Simulation summary

bare Si(100), with buckled dimers (p(2×2)), etch step PF3(g) → F (on 1 Si) + PF2 (on 1 Si) (PF3 breaking its P-F bond), 1.18 nm² cell / transition-state theory on HSE06-D3(BJ)//r2SCAN+rVV10 (remark: not checked against measurements; a higher saddle may lie on the way) / log₁₀ of the barrier-crossing rate (s⁻¹ per free site) from the gas phase at 250 °C and 1 Torr: 3.8 / log₁₀ of the barrier-crossing rate (s⁻¹ per free site) from the gas phase at 600 °C and 1 Torr: 3.1 / log10 of the rate constant in s⁻¹ for reaction from the adsorbed state at 25 °C: 1.7 / log10 of the rate constant in s⁻¹ for reaction from the adsorbed state at 250 °C: 6.6 / log10 of the rate constant in s⁻¹ for reaction from the adsorbed state at 600 °C: 9.3
amorphous SiO2 with 4.1 OH per nm², etch step (*O)2SiF2 + H2O(g) → (*O)SiF2(OH) + *OH (H2O breaking the Si-O back bond; once the site has reacted with 1 HF), at a site where one Si atom starts bonded to F at 1.57, F at 1.57, O at 1.61, O at 1.61 Å, 1.45 nm² cell / transition-state theory on ωB97M-V//r2SCAN+rVV10 with a CCSD(T) cluster correction (remark: r2SCAN+rVV10 missed its lab check on barriers; a higher saddle may lie on the way; one patch of a glass that a learned potential made; one site of one small amorphous model; the surface is metastable, as it has a lower form) / log10 r (r in s⁻¹ per free site) from the gas phase at 1 Torr, 250 °C: -7.9 / log10 r (r in s⁻¹ per free site) from the gas phase at 1 Torr, 600 °C: -3.9 / log10 of the rate constant (s⁻¹) from the adsorbed state at 25 °C: -15.4 / log10 of the rate constant (s⁻¹) from the adsorbed state at 250 °C: -3.5 / log10 of the rate constant (s⁻¹) from the adsorbed state at 600 °C: 2.9
Ge(110):H (1 H per top Ge), etch step (*Ge)(*GeH)2GeF + HCl(g) → (*Ge)(*GeH)GeClF + *GeH2 (HCl breaking the Ge-Ge chain bond), A_cell = 1.36 nm² / transition-state theory on r2SCAN+rVV10 (remark: this method missed its lab check on barriers) / log₁₀ of the barrier-crossing rate (s⁻¹ per free site) from the gas phase at 25 °C and 1 Torr: -22.3 / log₁₀ of the barrier-crossing rate (s⁻¹ per free site) from the gas phase at 250 °C and 1 Torr: -11.3 / log₁₀ of the barrier-crossing rate (s⁻¹ per free site) from the gas phase at 600 °C and 1 Torr: -5.3 / log10 of the rate constant in s⁻¹ for reaction from the adsorbed state at 25 °C: -18.0 / log10 of the rate constant in s⁻¹ for reaction from the adsorbed state at 250 °C: -4.9 / log10 of the rate constant in s⁻¹ for reaction from the adsorbed state at 600 °C: 2.1
H-covered Si(001)-2×1, reaction PH3(g) + H* → PH2* + H2(g) (exchange with a surface group; the two bonds swap partners) at a surface Ge atom next to Si, 2.36 nm² cell / transition-state theory on RPBE//r2SCAN+rVV10 (remark: not checked against measurements) / log10 r (r in s⁻¹ per free site), from the gas phase at 1 Torr and 400 °C: -13.5 / log10 r (r in s⁻¹ per free site), from the gas phase at 1 Torr and 600 °C: -9.6 / log10 r (r in s⁻¹ per free site), from the gas phase at 1 Torr and 800 °C: -7.1 / log10 r (r in s⁻¹ per free site), from the gas phase at 1 Torr and 1000 °C: -5.4
β-Si3N4(0001) with 6.0 × 10¹⁴ NH2/cm² and 6.0 × 10¹⁴ NH/cm², etch step (*N)2(*NH)Si(OCH3) + H2O(g) → (*N)2Si(OCH3)(OH)···*NH2 (H2O adding across the Si-N back bond (to *NH)), A_cell = 1.50 nm² / transition-state theory on HSE06-D3(BJ)//r2SCAN+rVV10 with a CCSD(T) cluster correction (remark: r2SCAN+rVV10 missed its lab check on barriers) / log₁₀ of the barrier-crossing rate (s⁻¹ per free site) from the gas phase at 25 °C and 1 Torr: -26.1 / log₁₀ of the barrier-crossing rate (s⁻¹ per free site) from the gas phase at 250 °C and 1 Torr: -14.3 / log₁₀ of the barrier-crossing rate (s⁻¹ per free site) from the gas phase at 600 °C and 1 Torr: -7.9 / log10 of the rate constant in s⁻¹ for reaction from the adsorbed state at 25 °C: -22.7 / log10 of the rate constant in s⁻¹ for reaction from the adsorbed state at 250 °C: -8.1 / log10 of the rate constant in s⁻¹ for reaction from the adsorbed state at 600 °C: -0.3
4H-SiC(0001) with single-bilayer steps and hydrogen passivation everywhere but the reaction site, reaction SiH2Cl2(g) → SiHCl2* + H* (dissociative adsorption) at two neighbouring atoms of a step's edge (bare C and bare C), in-plane supercell area 2.62 nm² / transition-state theory on rev-vdW-DF2//r2SCAN+rVV10 (remark: r2SCAN+rVV10 missed its lab check on barriers; a spin crossing wasn't calculated; its electronic state is in doubt) / log10 r (r in s⁻¹ per free site), from the gas phase at 1 Torr and 1100 °C: 3.0 / log10 r (r in s⁻¹ per free site), from the gas phase at 1 Torr and 1350 °C: 3.1 / log10 r (r in s⁻¹ per free site), from the gas phase at 1 Torr and 1600 °C: 3.1